rhombohedral CaGa<sub>3</sub>N<sub>3</sub> [R3m, no. 160] by r2SCAN -> calculated energy band gap 1.80 eV
Cs2CuTaSe4 [Fddd] by HSE06 -> calculated energy band gap 2.89 eV
triclinic Al<sub>11</sub>O<sub>15</sub>N [P1, no. 1] by HSE06 -> calculated energy band gap 6.00 eV
triclinic Cu<sub>4</sub>B<sub>4</sub>TeSe<sub>7</sub> [P1, no. 1] by HSE06 -> calculated energy band gap 2.48 eV
monoclinic SiO<sub>2</sub> [C2/m, no. 12] by r²SCAN+U+rVV10 -> calculated energy band gap 5.80 eV; vs expt.: SiO2 (phase not stated): band gap 9.0 eV (300 K)
triclinic Li<sub>2</sub>W<sub>4</sub>O<sub>8</sub>I<sub>3</sub>Br<sub>7</sub> [P-1, no. 2] by G0W0 with spin-orbit coupling -> calculated energy band gap 1.25 eV
ZrNb3O6 [P6322], no spin by r2SCAN -> calculated energy band gap 0.00 eV
hexagonal KCuTe [P6<sub>3</sub>/mmc, no. 194] by HSE06 -> calculated energy band gap 1.75 eV
orthorhombic KSbO<sub>2</sub> [Pbcm, no. 57] by HSE06 -> calculated energy band gap 3.66 eV
hexagonal MoTeSe [P6<sub>3</sub>mc, no. 186] by G0W0 with spin-orbit coupling -> calculated energy band gap 1.01 eV
L-SbOF [Pnma] by HSE06 -> calculated energy band gap 4.43 eV
monoclinic Tl<sub>2</sub>PdAs<sub>4</sub>Se<sub>8</sub> [Cm, no. 8] by r²SCAN+rVV10 -> calculated energy band gap 1.02 eV
cubic Sc<sub>3</sub>Au<sub>3</sub>Sb<sub>4</sub> [I-43d, no. 220] by r2SCAN -> calculated energy band gap 0.63 eV
monoclinic Zn<sub>2</sub>TiGeN<sub>4</sub> [Pc, no. 7] by TASK -> calculated energy band gap 3.54 eV
wurtzite-kesterite Ag<sub>2</sub>ZnSnS<sub>4</sub> by HSE06 -> calculated energy band gap 1.76 eV
monoclinic Cu<sub>2</sub>HgSiTeS<sub>3</sub> [Cm, no. 8] by r2SCAN -> calculated energy band gap 0.52 eV